Q: What does HSE06+D3(BJ)//r2SCAN+rVV10 give for a supported W cluster (6 atoms) on clean TiO2(110) in the rutile structure (most stable structure located, not reacted with the substrate) (remark: the same calculation in r2SCAN+rVV10 missed its lab check; rests on an intact structure that is metastable against reacting with the surface; the program warned about an electronic state; depends on the slab's thickness)?
A: The Eb/n relative to isolated adatoms (positive = attractive) is 2.37 eV and the reaction energy for dissociation into adsorbed fragments of 4 and 2 atoms is 3.54 eV.

Task: estimate the GGA-PBEsol result for indium cluster (n = 6) on a bare RuO2(110) substrate (most stable structure located, not reacted with the substrate) (remark: the same calculation in r2SCAN+rVV10 missed its lab check; a larger cell may hold a lower, longer shape; the slab's magnetism may be an artefact).
Answer: Eb/n relative to isolated adatoms (positive = attractive) -0.09 eV, E_(N−1) + E1 − EN (adsorbed clusters and isolated adatom) -0.41 eV, binding energy per atom relative to free atoms (positive = bound) 2.99 eV, reaction energy for dissociation into adsorbed fragments of 4 and 2 atoms -0.52 eV and reaction energy for dissociation into adsorbed fragments of 3 and 3 atoms -0.42 eV

Q: What does GGA-PBEsol give for a 4-atom Bi cluster on bare β-Si3N4(0001) (most stable structure located, not reacted with the substrate) (remark: the same calculation in r2SCAN+rVV10 missed its lab check; the surface is metastable, as it has a lower form)?
A: The Eb/n relative to isolated adatoms (positive = attractive) is 0.82 eV, the E_(N−1) + E1 − EN (adsorbed clusters and isolated adatom) is 0.96 eV, the binding energy per atom relative to free atoms (positive = bound) is 3.89 eV and the reaction energy for dissociation into adsorbed fragments of 2 and 2 atoms is 0.79 eV.

Task: estimate the r2SCAN+rVV10 result for a 5-atom Mn cluster on bare β-Mo2N(001) (most stable structure located, not reacted with the substrate) (remark: this method missed its lab check; rests on an intact structure that is metastable against reacting with the surface; the slab's magnetism may be an artefact).
Answer: Eb/n relative to isolated adatoms (positive = attractive) 0.44 eV, E_(N−1) + E1 − EN (adsorbed clusters and isolated adatom) 0.54 eV, binding energy per atom relative to free atoms (positive = bound) 3.29 eV and reaction energy for dissociation into adsorbed fragments of 3 and 2 atoms 1.06 eV

Q: What does HSE06+D3(BJ)//r2SCAN+rVV10 give for a 2-atom Mg cluster adsorbed on H-passivated Si(100)-2×1, one H bonded to every dimer atom (most stable structure located, not reacted with the substrate) (remark: the same calculation in r2SCAN+rVV10 missed its lab check; the intact adatom is only metastable)?
A: The Eb/n relative to isolated adatoms (positive = attractive) is 0.12 eV and the E_(N−1) + E1 − EN (adsorbed clusters and isolated adatom) is 0.25 eV.

Q: What does GGA-PBEsol give for antimony cluster (n = 6) on a bare MgO(100) substrate (most stable structure located, not reacted with the substrate) (remark: the same calculation in r2SCAN+rVV10 missed its lab check; a cluster changed between flat and heaped in this method; the flat form isn't level)?
A: The Eb/n relative to isolated adatoms (positive = attractive) is 1.91 eV, the E_(N−1) + E1 − EN (adsorbed clusters and isolated adatom) is 2.52 eV, the binding energy per atom relative to free atoms (positive = bound) is 2.68 eV, the reaction energy for dissociation into adsorbed fragments of 4 and 2 atoms is 1.13 eV and the reaction energy for dissociation into adsorbed fragments of 3 and 3 atoms is 1.89 eV.

Q: What does GGA-PBEsol give for a 6-atom In cluster on monolayer 1T-SnS2 (lowest form found, unreacted with the surface) (remark: the same calculation in r2SCAN+rVV10 missed its lab check; a larger cell may hold a lower, longer shape; rests on an intact structure that is metastable against reacting with the surface)?
A: The Eb/n relative to isolated adatoms (positive = attractive) is -0.15 eV, the E_(N−1) + E1 − EN (adsorbed clusters and isolated adatom) is 0.06 eV, the binding energy per atom relative to free atoms (positive = bound) is 2.42 eV, the reaction energy for dissociation into adsorbed fragments of 4 and 2 atoms is -0.02 eV and the reaction energy for dissociation into adsorbed fragments of 3 and 3 atoms is -0.02 eV.

Q: What does rev-vdW-DF2 give for a cluster of 3 Al atoms on a single layer of 1T-HfS2 (most stable structure located, not reacted with the substrate) (remark: the same calculation in r2SCAN+rVV10 missed its lab check; a cluster fell apart in this method; the heaped form may be barely stable, or a saddle; the flat form isn't level)?
A: The Eb/n relative to isolated adatoms (positive = attractive) is -0.09 eV, the ΔE per atom relative to bulk metal is 0.90 eV and the binding energy per atom relative to free atoms (positive = bound) is 2.45 eV.

Q: What does RPBE give for a 5-atom Ti cluster on bare CoSi2(111), ending in a Si-Co-Si trilayer (most stable structure located, not reacted with the substrate) (remark: the same calculation in r2SCAN+rVV10 missed its lab check; a larger cell may hold a lower, longer shape; the flat form may be barely stable, or a saddle; the flat form isn't level)?
A: The Eb/n relative to isolated adatoms (positive = attractive) is -1.12 eV, the E_(N−1) + E1 − EN (adsorbed clusters and isolated adatom) is -2.03 eV, the ΔE per atom relative to bulk metal is -0.07 eV and the binding energy per atom relative to free atoms (positive = bound) is 4.88 eV.

Task: estimate the r2SCAN+rVV10 result for a 5-atom Pd cluster on α-cristobalite SiO2(101) at 4.9 F nm⁻² (most stable structure located, not reacted with the substrate) (remark: this method missed its lab check; an atom lies within the surface).
Answer: Eb/n relative to isolated adatoms (positive = attractive) 1.27 eV and E_(N−1) + E1 − EN (adsorbed clusters and isolated adatom) 1.62 eV

Q: What does GGA-PBEsol give for a 2-atom Sb cluster on Cu(100) (lowest form found, unreacted with the surface) (remark: the same calculation in r2SCAN+rVV10 missed its lab check)?
A: The Eb/n relative to isolated adatoms (positive = attractive) is 0.09 eV, the E_(N−1) + E1 − EN (adsorbed clusters and isolated adatom) is 0.18 eV and the binding energy per atom relative to free atoms (positive = bound) is 4.11 eV.

Q: What does r2SCAN+rVV10 give for a 3-atom Ti cluster on monolayer MoSe2 (lowest form found, unreacted with the surface) (remark: this method missed its lab check; rests on an intact structure that is metastable against reacting with the surface)?
A: The Eb/n relative to isolated adatoms (positive = attractive) is 1.01 eV, the E_(N−1) + E1 − EN (adsorbed clusters and isolated adatom) is 2.25 eV, the ΔE per atom relative to bulk metal is 1.89 eV and the binding energy per atom relative to free atoms (positive = bound) is 2.98 eV.

Task: estimate the rev-vdW-DF2 result for the m-WO3(001)-supported W_4 cluster (bare support) (most stable structure located, not reacted with the substrate) (remark: the same calculation in r2SCAN+rVV10 missed its lab check; may include a change of the surface itself; an atom lies within the surface; rests on an intact structure that is metastable against reacting with the surface).
Answer: Eb/n relative to isolated adatoms (positive = attractive) -0.26 eV, E_(N−1) + E1 − EN (adsorbed clusters and isolated adatom) 0.00 eV, ΔE per atom relative to bulk metal 2.14 eV and binding energy per atom relative to free atoms (positive = bound) 6.60 eV

Q: What does r2SCAN+rVV10 give for Mo(110)-supported Mn3 cluster (most stable structure located, not reacted with the substrate) (remark: this method missed its lab check; its magnetic state differs between methods)?
A: The Eb/n relative to isolated adatoms (positive = attractive) is 0.17 eV, the E_(N−1) + E1 − EN (adsorbed clusters and isolated adatom) is 0.33 eV and the binding energy per atom relative to free atoms (positive = bound) is 3.49 eV.

Task: estimate the r2SCAN+rVV10 result for zinc cluster (n = 6) on a bare GaN(10-10) substrate (most stable structure located, not reacted with the substrate) (remark: this method missed its lab check; a larger cell may hold a lower, longer shape).
Answer: Eb/n relative to isolated adatoms (positive = attractive) 0.22 eV, E_(N−1) + E1 − EN (adsorbed clusters and isolated adatom) 0.03 eV, ΔE per atom relative to bulk metal 0.26 eV, binding energy per atom relative to free atoms (positive = bound) 1.42 eV, reaction energy for dissociation into adsorbed fragments of 4 and 2 atoms 0.77 eV and reaction energy for dissociation into adsorbed fragments of 3 and 3 atoms 1.06 eV

Q: What does rev-vdW-DF2 give for the Fe_5 cluster on the clean wurtzite ZnO(10-10) surface (most stable structure located, not reacted with the substrate) (remark: the same calculation in r2SCAN+rVV10 missed its lab check)?
A: The Eb/n relative to isolated adatoms (positive = attractive) is 1.05 eV, the E_(N−1) + E1 − EN (adsorbed clusters and isolated adatom) is 1.59 eV, the ΔE per atom relative to bulk metal is 1.56 eV and the binding energy per atom relative to free atoms (positive = bound) is 3.47 eV.